First-principles data

TiSn2NbSe8 (P3m1) was studied in PBEsol+DMFT, where its highest long-lived on-site d-electron moment in the paramagnetic (PM) phase equals 0.270 μB, its maximum equal-time d-shell moment equals 1.722 μB and its quasiparticle mass enhancement equals 1.185. barium hexafluoronickelate(IV) (BaNiF6) (R-3m) (+3% (0001) biaxial strain) was studied in HSE06 (remark: doubtful), where its effective mass of electrons equals 2.20 m0. Within r²SCAN+D3(BJ), Sb7PS12 (Pm) is found to have a V/N of 24.0 A^3/atom. Ni2Lu2O7 (Fd-3m) was studied in HISS, where its theoretical energy band gap equals 2.41 eV. BiMn2Sb3 (Fmm2) was studied in MS1, where its magnetization M equals 1.16 μ_B/atom. Within rev-vdW-DF2, SnHf3Se7Te (P3m1) (+2.4% (0001) biaxial strain) is found to have a theoretical energy band gap of 0.00 eV. Cu4Ni2PtCo (I4mm) was studied in r²SCAN, where its single-crystal elastic constant C44 equals 92.56 GPa and its largest local magnetic moment (spin contribution) equals 2.117 μB. Within HSE06+D3(BJ), C10H10Cl4N2Pt (C2/m) (at a pressure of 1.5 GPa) is found to have a theoretical direct band gap of 2.110 eV. Mn2BaF6 (P-31m) was studied in PBEsol+DMFT, where its highest long-lived on-site d-electron moment in the paramagnetic (PM) phase equals 4.919 μB and its maximum equal-time d-shell moment equals 4.927 μB. Within r²SCAN, SnIn2MnO6 (R3) (+1.5% (10-10) biaxial strain) is found to have a magnetization M of 0.50 μ_B/atom. Within PBEsol, A15 PtCr3 (Pm-3n) (+1.5% (111) biaxial strain) is found to have an electronic density of states near the Fermi level (within about 0.2 eV) of 1.451 states/eV per atom, a total energy per atom referenced to zero strain of 4.772 meV per atom and an average of the two in-plane principal stresses (tension taken as positive) of 4.254 GPa. Within r²SCAN, Ni3Fe8Mn (Pmmm) (at a pressure of 2.5 GPa) is found to have a V/N of 11.5 A^3/atom. La6GeSb2 (Amm2) was studied in HSE06 (remark: doubtful: it includes the strain energy of another functional's geometry), where its formation energy from the elements equals -0.93 eV per atom. silver tetracyanoborate (AgBC4N4) (P-43m) (+1.6% (001) biaxial strain) was studied in r²SCAN+rVV10, where its optical absorption threshold at 10 per micron equals 4.672 eV, its R(589 nm) equals 6.146 %, its refractive index n (λ = 589 nm) equals 1.659, its optical extinction coefficient at a wavelength of 589 nm equals 0.000, its refractive index n (λ = 193 nm) equals 1.621 and its optical extinction coefficient at a wavelength of 193 nm equals 0.007. Within LDA, NiPtCo2 (Amm2) (remark: doubtful: it includes the strain energy of another functional's geometry) is found to have a formation energy from the elements of -0.04 eV per atom. Within PBEsol, Cu4W (I4/m) is found to have an electronic density of states near the Fermi level (within about 0.2 eV) of 0.718 states/eV per atom, a polycrystalline shear modulus in the Voigt-Reuss-Hill approximation of 38.29 GPa, an E_VRH of 108.0 GPa, a single-crystal elastic constant C11 of 263.2 GPa, a single-crystal elastic constant C12 of 170.6 GPa and a single-crystal elastic constant C13 of 167.3 GPa.